First-principles data

formula & space group & system & theory & remark & result \\
\hline
Ag$_4$Au$_5$Mn & #10 & - & PET-OMat-S (machine-learned potential) & not the ground state & incompressibility 107 GPa \\
NbNiSi$_3$ & #65 & -0.8% uniaxial strain along [001] & HISS & - & calculated bandgap 0.00 eV \\
CoPtNi$_2$Al$_4$ & #107 & - & RPA@r2SCAN & doubtful: it includes the strain energy of another functional's geometry & formation energy from the elements -0.66 eV per atom \\
CoAg$_2$Cu$_3$ & #156 & - & MS-PBEl & doubtful: it includes the strain energy of another functional's geometry & formation energy from the elements 0.18 eV per atom \\
SiP$_2$O$_6$F$_2$ & #147 & +1.5% biaxial strain in the (0001) plane & HSE06+D3 & doubtful & hole effective mass (harmonic mean over directions) 2.498 m0 \\
C$_{10}$H$_6$Al$_2$F$_4$N$_4$ & #12 & - & rVV10 & - & formation energy from the elements -0.64 eV per atom \\
UCo$_2$Ge$_2$ & #139 & - & DFT (PBEsol) & doubtful & electronic density of states near the Fermi level (within about 0.2 eV) 1.789 states/eV per atom; maximum site-projected spin moment 1.520 μ_B \\
MnAlSbS & #160 & - & HSEsol & not the ground state & calculated bandgap 1.20 eV \\